Computed values

amorphous HfO2 on amorphous In2O3, In atom (bonded to 5 O at 2.07 to 2.24 Å; 3.1 Å from the defect's centre; 3.3 Å into the amorphous In2O3 from the interface) at an O vacancy with added N (charge +4; spin moment 1 μB; 0.3 Å into the amorphous In2O3 from the interface) in a stack
functional: DFT-HSE06
remark: one small model of the interface; includes a wider rearrangement of the stack; atoms move off their sites
intrinsic-atomic-orbital (IAO) charge of In (ground state): 1.24 e